Simulation summary

According to r2SCAN, Mg2Zr3Au3 (space group No. 193) has a 4d orbital population per Zr atom (occupied states) of 3.2, a band center ε_4d − EF of occupied Zr states of -2.05 eV, a 5d orbital population per Au atom (occupied states) of 9.6 and a band center ε_5d − EF of occupied Au states of -5.56 eV.
At the r2SCAN+rVV10 level, C16H20F12O4 (space group No. 2) shows a 2p orbital population per F atom (occupied states) of 5.3 and an occupied F 2p band centre relative to the VBM of -5.40 eV.
At the r2SCAN+rVV10 level, TlPb2YCl8 (space group P2/m) shows a 6s orbital population per Tl atom (occupied states) of 2.0, an occupied Tl 6s band centre relative to the VBM of -2.73 eV, a 6p orbital population per Tl atom (occupied states) of 0.7, a 6s orbital population per Pb atom (occupied states) of 2.0, an occupied Pb 6s band centre relative to the VBM of -6.26 eV and a 6p orbital population per Pb atom (occupied states) of 1.2.
According to r2SCAN+U+rVV10, amarantite (Fe2O(SO4)2·7H2O) has a 2p orbital population per O atom (occupied states) of 5.0 and an occupied O 2p band centre relative to the VBM of -3.26 eV.
According to r2SCAN+rVV10, C30H30N2O16Y2 (space group P-1) has a 2p orbital population per N atom (occupied states) of 2.9, an occupied N 2p band centre relative to the VBM of -3.91 eV, a 1s orbital population per H atom (occupied states) of 0.6, an occupied H 1s band centre relative to the VBM of -5.05 eV, a 4d orbital population per Y atom (occupied states) of 1.1 and an occupied Y 4d band centre relative to the VBM of -3.40 eV.
At the r2SCAN+U level, Sr5Co2F16 (space group Ccce) shows a 3d orbital population per Co atom (occupied states) of 6.6, an occupied Co 3d band centre relative to the VBM of -4.24 eV, a 2p orbital population per F atom (occupied states) of 5.7 and an occupied F 2p band centre relative to the VBM of -1.73 eV.
According to r2SCAN, Fr3InGa8 (space group No. 119) has a 5s orbital population per In atom (occupied states) of 1.1, an occupied In 5s band centre relative to the VBM of -5.64 eV, a 5p orbital population per In atom (occupied states) of 2.2, an occupied In 5p band centre relative to the VBM of -2.49 eV, a 4s orbital population per Ga atom (occupied states) of 1.1 and an occupied Ga 4s band centre relative to the VBM of -5.91 eV.
At the r2SCAN level, Pt2Zn3In2 (space group No. 194) shows a 5p orbital population per In atom (occupied states) of 2.3 and a band center ε_5p − EF of occupied In states of -3.57 eV.
At the r2SCAN level, DyAgSe2 (space group No. 109) shows a 4d orbital population per Ag atom (occupied states) of 9.9, an occupied Ag 4d band centre relative to the VBM of -3.79 eV, a 5d orbital population per Dy atom (occupied states) of 1.8, a 4p orbital population per Se atom (occupied states) of 4.8 and an occupied Se 4p band centre relative to the VBM of -3.20 eV.
According to r2SCAN+rVV10, Sr2NiRhGe2 (space group Ibam) has a 3d orbital population per Ni atom (occupied states) of 8.9, a band center ε_3d − EF of occupied Ni states of -2.15 eV, a 4d orbital population per Rh atom (occupied states) of 8.4, a band center ε_4d − EF of occupied Rh states of -3.00 eV, a 4s orbital population per Ge atom (occupied states) of 1.6 and a band center ε_4s − EF of occupied Ge states of -8.82 eV.
According to r2SCAN, KAgBiF5 (space group No. 15) has a 6p orbital population per Bi atom (occupied states) of 1.0, an occupied Bi 6p band centre relative to the VBM of -4.89 eV, a 2p orbital population per F atom (occupied states) of 5.7 and an occupied F 2p band centre relative to the VBM of -3.56 eV.
According to r2SCAN, Rb2GeF6 (space group P63mc) has a 2p orbital population per F atom (occupied states) of 5.6 and an occupied F 2p band centre relative to the VBM of -1.22 eV.
According to r2SCAN+rVV10, TlCaTaS4 (space group No. 11) has a 6s orbital population per Tl atom (occupied states) of 2.0, an occupied Tl 6s band centre relative to the VBM of -3.53 eV, a 6p orbital population per Tl atom (occupied states) of 0.8, a 5d orbital population per Ta atom (occupied states) of 3.7, a 3p orbital population per S atom (occupied states) of 4.7 and an occupied S 3p band centre relative to the VBM of -1.70 eV.
At the r2SCAN level, BaRhZn2In (space group P4/mmm) shows a 5p orbital population per Ba atom (occupied states) of 6.0, a band center ε_5p − EF of occupied Ba states of -14.29 eV, a 4d orbital population per Rh atom (occupied states) of 8.7, a band center ε_4d − EF of occupied Rh states of -2.60 eV, a 3d orbital population per Zn atom (occupied states) of 10 and a band center ε_3d − EF of occupied Zn states of -7.10 eV.
At the r2SCAN+rVV10 level, CaC (calcium monocarbide) (space group No. 12) shows a 2p orbital population per C atom (occupied states) of 3.4 and a band center ε_2p − EF of occupied C states of -4.75 eV.
At the r2SCAN level, MnFeGe (space group No. 164) shows a 3d orbital population per Mn atom (occupied states) of 5.7, a band center ε_3d − EF of occupied Mn states of -3.09 eV, a 3d orbital population per Fe atom (occupied states) of 6.9, a band center ε_3d − EF of occupied Fe states of -2.34 eV, a 4s orbital population per Ge atom (occupied states) of 1.5 and a band center ε_4s − EF of occupied Ge states of -9.83 eV.
According to r2SCAN+rVV10, C22H26CdN8O6 (space group P-1) has a 2p orbital population per N atom (occupied states) of 3.3, an occupied N 2p band centre relative to the VBM of -5.51 eV, a 1s orbital population per H atom (occupied states) of 0.7 and an occupied H 1s band centre relative to the VBM of -5.59 eV.
According to r2SCAN+rVV10, Ba2SmInS5 (space group No. 36) has a 5p orbital population per Ba atom (occupied states) of 6.0, an occupied Ba 5p band centre relative to the VBM of -11.62 eV, a 5d orbital population per Sm atom (occupied states) of 1.8, a 5s orbital population per In atom (occupied states) of 0.9, an occupied In 5s band centre relative to the VBM of -6.04 eV and a 5p orbital population per In atom (occupied states) of 1.6.
According to r2SCAN+U, KCuPO4 (potassium copper phosphate) (space group No. 64) has a 2p orbital population per O atom (occupied states) of 5.1 and an occupied O 2p band centre relative to the VBM of -2.89 eV.
According to r2SCAN, YAlTiO5 (space group No. 55) has a 2p orbital population per O atom (occupied states) of 5.0 and an occupied O 2p band centre relative to the VBM of -2.14 eV.
At the r2SCAN level, Zr5Sn3P (space group No. 193) shows a 3p orbital population per P atom (occupied states) of 3.6 and a band center ε_3p − EF of occupied P states of -4.07 eV.
At the r2SCAN level, Ba2Pd2Al (space group No. 43) shows a 5p orbital population per Ba atom (occupied states) of 6.0, a band center ε_5p − EF of occupied Ba states of -13.95 eV, a 4d orbital population per Pd atom (occupied states) of 9.6, a band center ε_4d − EF of occupied Pd states of -2.91 eV, a 3p orbital population per Al atom (occupied states) of 2.6 and a band center ε_3p − EF of occupied Al states of -1.86 eV.
According to r2SCAN, Y4CoCu3 (space group No. 25) has a 4d orbital population per Y atom (occupied states) of 2.2, a band center ε_4d − EF of occupied Y states of -1.83 eV, a 3d orbital population per Co atom (occupied states) of 7.9, a band center ε_3d − EF of occupied Co states of -1.74 eV, a 3d orbital population per Cu atom (occupied states) of 9.7 and a band center ε_3d − EF of occupied Cu states of -3.38 eV.
At the r2SCAN level, Sr2Ir4GeAs3 (space group No. 115) shows a 4s orbital population per As atom (occupied states) of 1.6, a band center ε_4s − EF of occupied As states of -12.31 eV, a 4p orbital population per As atom (occupied states) of 3.6 and a band center ε_4p − EF of occupied As states of -4.82 eV.